{"formula": "bare GaN(10-10)", "case": "reaction N2H4 → NHNH2* + H* (dissociative adsorption), 0.99 nm² cell", "xc": "r2SCAN+rVV10", "Bader charge of the reacting Ga atom at the transition state [e]": 1.65, "Bader charge of the reacting H atom at the transition state [e]": 0.50}